DFT-r2SCAN predicts that SrMn<sub>2</sub>N<sub>2</sub> (space group I4/mmm) has a largest atomic moment of 3.21 μB, a magnetisation of 0.00 T and a lead of parallel spins over the best other order of -591.6 meV per magnetic atom.
DFT-r2SCAN predicts that Mn<sub>2</sub>Cr<sub>4</sub>Te<sub>7</sub>S (space group R3m) has a largest atomic moment of 4.22 μB, a magnetisation of 0.70 T, a size of the spin polarisation at Fermi level of 100 % and a lead of parallel spins over the best other order of 11.8 meV per magnetic atom.